{"compound": "OH-terminated amorphous SiO2 (4.1 OH nm⁻²)", "system": "reaction O-H* + ZrCp(NMe2)3 → O-Zr(NMe2)3* + CpH (ZrCp(NMe2)3 = (cyclopentadienyl)tris(dimethylamido)zirconium), 10 Pa gas pressure, 1.45 nm² cell", "method": "transition-state theory on ωB97M-V//r2SCAN+rVV10", "remark": "r2SCAN+rVV10 missed its lab check on sticking probabilities; a lower path may exist; includes a surface proton's move; one patch of a glass that a learned potential made; the saddle may be that of another motion; the slab has a lower form; with estimated vibrations", "log10 of the net rate per site in s⁻¹, ignoring competing reactions (150 °C)": -6.7, "log10 of the net rate per site in s⁻¹, ignoring competing reactions (250 °C)": -6.8, "log10 of the net rate per site in s⁻¹, ignoring competing reactions (350 °C)": -6.8, "log10 of the net rate per site in s⁻¹, ignoring competing reactions (450 °C)": -6.8}
{"compound": "the gas-phase ion-pair formation e⁻ + AlCl2(NSi2H6) → AlCl(NSi2H6)⁺ (rearranged) + Cl⁻ + e⁻", "method": "B2GP-PLYP-D3(BJ)//ωB97X-D3(BJ)", "remark": "not checked against measurements", "thermochemical threshold energy at 0 K [eV]": 8.30}
{"compound": "amorphous oxide with a metal composition of In:Ga:Zn = 2:1:1", "system": "O atom (bonded to 1 In and 2 Ga at 1.82 to 2.16 Å), defect-free quenched configuration #7", "method": "LAK on r2SCAN geometries", "remark": "such values missed their lab check; a learned potential made the glass", "quadrupole coupling C_Q of ¹⁷O [MHz]": 5.10}
{"compound": "Si", "space_group": "Fd-3m", "system": "Ti on Si's site at the coherent twin boundary on (111), charge 0", "method": "r2SCAN (VASP)", "remark": "not checked against measurements", "segregation energy (on the site nearest the fault plane, negative if bound) [eV]": -0.028, "segregation energy (on the lowest site near the fault, negative if bound) [eV]": -0.042}
{"compound": "SiMe2Cl2 adsorbed on Ru(0001), with a quarter layer of O in hcp hollows (2×2)", "system": "coverage 0.99 per nm², intact", "method": "vdW-DF2", "remark": "not checked against measurements; at best metastable, as a reacted form is lower in r2SCAN+rVV10", "adsorption energy (negative if bound) [eV]": -0.62}
{"compound": "hydrogen interstitial (H_i) in amorphous InGaZnO4", "system": "charge state +1, OH group bound to Zn (1.94 Å) and In (2.09 Å) through O, H···O distance to the next O 1.91 Å", "method": "r²SCAN", "remark": "a learned potential made the glass; this method's wavenumbers just missed their lab check", "harmonic O-H stretch wavenumber [cm-1]": 3586, "O-H bond length [Å]": 0.972, "Bader charge of H [e]": 0.61}
{"compound": "monoclinic hafnium oxide", "space_group": "P21/c", "system": "Ti_Hf–H_i, charge +1, C1 symmetry, local vibrational mode: the highest of 2, mainly a stretch of O-H", "method": "PBEsol at r2SCAN's lattice", "harmonic wavenumber [cm-1]": 3399}
{"compound": "an extra Sr atom in amorphous InGaZnO4", "system": "charge +2, mean over cells", "method": "r²SCAN", "remark": "a learned potential made the glass", "Bader charge of Sr (at the start of migration) [e]": 1.63, "net spin moment (at the start of migration) [μB]": 0, "distance from Sr to its nearest atom (at the start of migration) [Å]": 2.39, "strain energy of the glass (at the start of migration) [eV]": 2.66}
{"compound": "orthorhombic TiSi2 (titanium disilicide)", "space_group": "Fddd", "system": "unsupported 0.85-nm-thick nanosheet with (001) faces, made, cell axes a, b, c in order of increasing length, number of atomic layers: 4", "method": "RPBE on rescaled r2SCAN geometries", "remark": "this method missed its lab check on elements' work functions", "work function [eV]": 3.54}
{"compound": "CH3OH(a) → CH3O(a) + H(a) on NiSi(111)-Ni/Si", "method": "RPBE//rev-vdW-DF2", "remark": "not checked against measurements", "reaction energy (each species adsorbed separately) [eV]": -1.34}
{"compound": "uncovered Mo(110) surface", "system": "reaction Et* → CH2=CH2* + H* (ligand's decomposition on a metal; following C2H6 → Et* + H), cell cross-section 1.12 nm² parallel to the surface", "method": "RPBE//r2SCAN+rVV10", "remark": "not checked against measurements", "reaction energy [eV]": 0.01, "reaction energy (to the product, at the best site found) [eV]": -0.44}
{"compound": "bare W(110) slab", "system": "reaction [C2H3O2]* + MoCl5 → Cl* + [C2H3O2]MoCl4* at a full inhibitor layer of acetic acid (bound by AcOH → C2H3O2* + ½ H2; 7.4 per nm²), less one molecule per cell,, cell footprint 1.48 nm²", "method": "optB88-vdW//r2SCAN+rVV10", "remark": "not checked against measurements; from a constrained structure, not a true saddle; the adsorbed precursor is ionized, so this holds only at about one per cell; the true top may be higher", "activation barrier (from the adsorbed state) [eV]": 3.14}
{"compound": "Ir(111) surface with a 1/4 ML (2×2) oxygen overlayer in fcc hollow sites", "system": "Cl atom (in Cl2Si; bonded to Si, and to Ir of the surface) of reacted Si2Cl6 (split into Cl2Si (on Ir and O), Cl3OSi (with O from the slab, on Ir) and Cl (on Ir)), 0.98 nm⁻² coverage", "method": "RPBE ΔSCF on r2SCAN+rVV10 geometries", "remark": "not checked against measurements; other products may be lower", "core-level Cl 2p3/2 binding-energy shift (relative to Cl bonded to Si in gaseous Si2Cl6, after adding the adsorbate-free surface's work function) [eV]": -2.01}
{"compound": "interstitial H inside the layer in free-standing monolayer 2H-WSe2", "method": "rev-vdW-DF2", "remark": "not checked against measurements", "formation energy when neutral (from H2 gas) [eV]": 1.37}
{"compound": "hexagonal SiC (silicon carbide)", "space_group": "P63mc", "system": "one S atom replacing one C atom at the (5,3)-type triple Shockley SF on (0001), polytype 4H, Zhdanov indices listed towards the silicon face, defect charge 0, with respect to its h site in the unfaulted crystal", "method": "PBEsol on rescaled r2SCAN geometries (VASP)", "remark": "not checked against measurements; the charge may not stay on the guest; a lower structure may be missing", "site energy (0.9 Å from the fault's middle towards the cation face, in cubic stacking) [eV]": -0.719, "site energy (1.6 Å from the fault's middle towards the anion face, in cubic stacking) [eV]": -1.024, "site energy (4.1 Å from the fault's middle towards the anion face, in cubic stacking) [eV]": -1.117}
{"compound": "the aqueous conversion of [Hf(SO3)(OH)2(H2O)3] (pentagonal bipyramidal, singlet, ligand bound by 2 O) to [Hf(SO3)(OH)2(H2O)2] (octahedral, singlet, ligand bound by 2 O)", "system": "balanced by liquid water; ligand, in any protonation state: sulfite", "method": "r2SCAN-D4/SMD//B3LYP-D4 with no outer waters", "remark": "not checked against measurements", "standard Gibbs energy change at 25 °C [kJ/mol]": -2.7}
{"compound": "hydroxylated α-Al2O3(0001) (15.3 bridging OH per nm²) with adsorbed Si3H8", "system": "undissociated, 0.73 molecules/nm²", "method": "r2SCAN+rVV10", "remark": "not checked against measurements", "adsorption energy (negative if bound) [eV]": -0.48}
{"compound": "hexagonal Pd2Si (palladium silicide)", "space_group": "P-62m", "system": "unsupported 0.65-nm-thick nanosheet with (11-20) faces, made, thickness: 10 atomic layers, non-equivalent faces, top termination: Pd, cut 0.44 Å above the next Pd layer", "method": "r²SCAN", "remark": "not checked against measurements", "excess energy over the bulk crystal (0 K) [eV/atom]": 0.453, "excess energy per nominal surface area (0 K) [J/m²]": 1.66}
{"compound": "Ge on Sn's site beside a vacancy of S in free-standing monolayer 1T-SnS2", "method": "HSE06", "highest stable charge [e]": 2, "lowest stable charge [e]": 0.00}
{"compound": "t-Hf0.5Zr0.5O2:Ca (P42/nmc) with 9.38% Ca on the cation sublattice and 4.69% charge-compensating V_O on the O sublattice", "system": "zero external stress, random alloy modelled by one Zr15Hf14Ca3O61 SQS", "method": "r2SCAN+rVV10", "remark": "the tetragonal cell is distorted, and is tetragonal only on average; nearer to cubic than to tetragonal", "volume per cation site [Å³]": 33.50}
{"compound": "WF6 on an initially clean (110) surface of RuAl", "system": "undissociated, 1.00 molecules/nm²", "method": "vdW-DF2", "remark": "the same calculation in r2SCAN+rVV10 missed its lab check; partly dissociated, with a bond stretched by over 18%; at best metastable, as a reacted form is lower in r2SCAN+rVV10", "adsorption energy (negative if bound) [eV]": -1.29}
{"compound": "gas-phase ion-pair formation e⁻ + MoOCl(NEtMe) → MoOCl⁻ + NEtMe⁺ (rearranged) + e⁻", "method": "r2SCAN-D4//ωB97X-D3(BJ)", "remark": "not checked against measurements; a ground state's spin is unsure", "thermochemical threshold energy at 0 K [eV]": 7.38}
{"compound": "gas-phase reaction AlH2(EtCp) → AlH + EtCpH", "system": "EtCpH: 1-ethylcyclopentadiene", "method": "transition-state theory on CCSD(T)//PBE0-D3(BJ) with Lindemann falloff", "remark": "the same calculation in ωB97M-V missed its lab check on main-group rates; a bond opens before this saddle, over an unknown barrier", "log10 of an upper bound on the rate constant in s⁻¹ (300 °C, in 100 Pa of N2)": -5.6}
{"compound": "interstitial F in a stack of orthorhombic Hf0.5Zr0.5O2 between W(001) electrodes", "system": "1.9 Å from the electrode's outer plane at interface 1, 7.5×10¹³ per cm²", "method": "HSE06", "remark": "one site in one model", "number of Bader electrons that the electrode gains from the defect": -0.53, "Bader charge of the F atom [e]": -0.84}
{"compound": "amorphous-phase Ga2O3", "system": "O atom (bonded to 3 Ga; 2.59 Å from the defect) at interstitial H (charge -1; as H on metal; nearest metals Ga at 1.6 Å, Ga at 2.5 Å, Ga at 2.6 Å, Ga at 2.8 Å and Ga at 3.7 Å)", "method": "r²SCAN", "remark": "not checked against measurements; a learned potential made the glass; usually not the lowest form at this charge; includes a lasting rearrangement of the glass; without the cell's charged background, about 0.2 eV higher per unit of positive charge; with the core hole its sign may differ", "initial-state O 1s binding-energy shift (relative to its element's mean in the defect-free film) [eV]": -0.19, "initial-state O 1s binding-energy shift (relative to the same atom without the defect) [eV]": -0.43}
{"compound": "loss of one N atom from adsorbed CCN to the surface, forming C2* and N*, on Si-terminated MoSi2(112) in the tetragonal phase", "method": "harmonic transition-state theory on r2SCAN+rVV10//rev-vdW-DF2", "remark": "the same calculation in rev-vdW-DF2 missed its lab check on barriers; a much lower path may exist", "log10 of the forward rate constant in s⁻¹ (200 °C)": -6.6, "log10 of the forward rate constant in s⁻¹ (300 °C)": -3.2, "log10 of the forward rate constant in s⁻¹ (400 °C)": -0.8}
{"compound": "dissociation of adsorbed CH2NH2 into adsorbed CH2NH and an adsorbed H atom on Si-terminated MnP-type RhSi(011) (axes b < a < c)", "method": "r2SCAN+rVV10//rev-vdW-DF2", "remark": "the same calculation in rev-vdW-DF2 missed its lab check", "activation barrier from the adsorbed reactant [eV]": 1.03}
{"compound": "gas-phase ion-pair dissociation e⁻ + O2CH → CO2⁺ + H⁻ + e⁻", "system": "parent molecule: the neutral radical of the formato ligand", "method": "r2SCAN-D4//ωB97X-D3(BJ)", "remark": "not checked against measurements", "thermochemical threshold energy at 0 K [eV]": 12.55}
{"compound": "wurtzite zinc oxide", "system": "V_Zn defect, overall spin moment 2 μB when the defect charge is 0, 1 μB when it is -1", "method": "DD-r2SCAN + one-dimensional multiphonon theory with HSE06 coupling", "remark": "the carrier changes its orbital on the way; from an extrapolated curve; such values missed their lab check badly, and real capture can be far faster", "direct multiphonon capture cross-section at 300 K (electron capture at charge 0) [cm²]": 2.3e-20}
{"compound": "reaction COF2(g) → FCO(g) + F(g)", "method": "PBE0-D3(BJ)//ωB97X-D3(BJ)", "remark": "not checked against measurements", "bond dissociation energy at 0 K [eV]": 5.16}
{"compound": "Cu(110) with one top-layer Cu atom replaced by Ru", "method": "BEEF-vdW on rescaled rev-vdW-DF2 geometries", "remark": "the same calculation in rev-vdW-DF2 missed its lab check on pure metals", "substitution energy (Ru taken from solid Ru, Cu returned to solid Cu) [eV]": 1.92, "segregation energy (from the like site 3.7 Å deep, negative if this site is favored) [eV]": 1.06}
{"compound": "rhombohedral indium monoselenide", "system": "B_Se defect, at the 3a Wyckoff position with 3 In nearest neighbours, average distance 2.65 Å", "method": "r2SCAN+rVV10 with HSE06 band edges", "highest stable charge [e]": 0.00, "lowest stable charge [e]": -1}